Calculated properties

According to r²SCAN on HSE06 geometries, a defect pair of Si incorporated on the Al sublattice and Hf incorporated on the Al sublattice in wurtzite aluminium nitride [P6₃mc] (charge +1, spin 1/2, about C1 symmetry, nucleus: Al with 4 N at 1.87 to 1.95 Å, 3.26 Å from the atom with the most spin) (remark: sensitive to the k-mesh) has an e²qQ/h of ²⁷Al of 4.01 MHz and a net unpaired spin inside the atomic Voronoi polyhedron of 0.009 electrons. According to DD-PBE0 on HSE06 geometries, C on O's site next to C on O's site in α-Al2O3 [R-3c] (charge 0, spin 1, about C1 symmetry, nucleus: Al with 5 O at 1.86 to 2.01 Å and 1 C at 1.98 Å, 1.98 Å from the atom with the most spin, mean of 2 alike) has an e²qQ/h of ²⁷Al of -7.55 MHz and a net unpaired spin inside the atomic Voronoi polyhedron of 0.067 electrons.